Simulation summary

1. TaTiSb (space group I4/mmm): DFT (PBEsol) frequency of the lowest Γ-point optical mode (negative values denote imaginary frequencies) 95.55 cm-1
2. AlTiSc₂O (space group P4/mmm): OFR2 formation energy -1.41 eV/atom
3. MgLiNaCl₄ (space group P2/m): DFT (PBEsol) theoretical electronic band gap 5.39 eV
4. Fe₃Ti₂P₂ (space group R3m): PBEsol+U theoretical electronic band gap 1.05 eV
5. HfZr2 (space group I4/mmm): MACE-MPA-0 (machine-learned potential) formation energy 0.05 eV/atom
6. WV₂TiN₄ (space group P3m1): PET-OMAD-S (machine-learned potential) stiffness matrix element C44 200.6 GPa, polycrystalline Poisson's ratio ν (Hill average) 0.210, polycrystalline P-wave velocity 8.232 km s⁻¹, S-wave velocity of the polycrystalline material 4.989 km s⁻¹, Debye temperature ΘD from the average sound velocity 786.5 K
7. AuCs₂Br (space group R-3m): DFT (PBEsol) average electron effective mass 0.41 m₀
8. AgCoTe₄ (space group P2/m), at 1 GPa: hybrid DFT (HSE06) atomic volume 25.1 Å3/atom
9. AlYSi (space group P-62m): AM05 (remark: doubtful: it includes the strain energy of another functional's geometry) formation energy -0.62 eV/atom
10. Al3NP2 (space group Imm2): MACE-MPA-0 (machine-learned potential) frequency of the lowest Γ-point optical mode (negative values denote imaginary frequencies) 158.6 cm-1
11. Sn₂CuCa₃ (space group P4/mmm): r²SCAN+SOC formation energy -0.46 eV/atom
12. Ge₃Si₂C (space group P3m1), +2.4% biaxial strain in the (11-20) plane: DFT (PBEsol) N(E) within ~0.2 eV of EF 0.103 states/eV per atom, strain-induced change in total energy 12.84 meV atom⁻¹, average in-plane stress (tensile positive) 4.549 GPa
13. CaPdCuGa (space group R3m): r²SCAN+SOC formation energy -0.51 eV/atom
14. SnMg₃O (space group Pm-3m): DFT (r2SCAN) (remark: without LO-TO splitting) highest Γ-point phonon frequency 321 cm-1
15. Nb₂W₅Ta (space group I4/mmm): PET-OMat-S (machine-learned potential) atomic volume 16.9 Å3/atom
16. HfZrCr4 (space group F-43m): HSE03 N(E) within ~0.4 eV of EF 0.579 states/eV per atom